With HSE06 on r2SCAN geometries, we obtain for an O atom (bonded to 1 In and 2 Ga; 3.10 Å from the defect) at an O vacancy holding two H (charge +2; as one H on metal and a hydroxyl; the missing O was bonded to 1 In, 1 Ga and 1 Zn; nearest metals Zn at 1.9 Å, Ga at 2.0 Å, In at 2.5 Å, Ga at 2.7 Å and Ga at 3.1 Å) in amorphous InGaZnO4 (remark: such values missed their lab check; a learned potential made the glass) a ¹⁷O quadrupolar coupling constant C_Q of 3.24 MHz.
Calculations on an O atom (of a hydroxyl; neighbours In at 2.09 Å (which has 5 O), Zn at 2.21 Å (5 O), In at 2.24 Å (6 O); H at 1.005 Å; 1.0 Å from the defect) at interstitial H (charge +1; as a hydroxyl; nearest metals In at 2.5 Å, In at 2.7 Å, In at 2.7 Å, Zn at 2.8 Å and Zn at 2.9 Å) in amorphous In-Zn mixed oxide with a molar In-to-Zn ratio of 1:1 with LAK on r2SCAN geometries (remark: such values missed their lab check; a learned potential made the glass; includes a lasting rearrangement of the glass; the sign means little, as η is near 1) yield a ¹⁷O quadrupolar coupling constant C_Q of 4.52 MHz and an asymmetry η_Q of the quadrupole coupling tensor of 0.96.
Calculations on an O atom (bonded to 1 In, 1 Ga and 2 Zn; 3.71 Å from the defect) at an O vacancy (charge 0; the missing O was bonded to 1 In and 2 Ga; nearest metals Ga at 1.4 Å, In at 1.7 Å, Ga at 2.9 Å, Zn at 3.3 Å and Ga at 3.4 Å) in amorphous oxide with a metal composition of In:Ga:Zn = 1:2:1 with r²SCAN (remark: such values missed their lab check; a learned potential made the glass) yield a ¹⁷O quadrupolar coupling constant C_Q of -3.25 MHz and an asymmetry η_Q of the quadrupole coupling tensor of 0.66.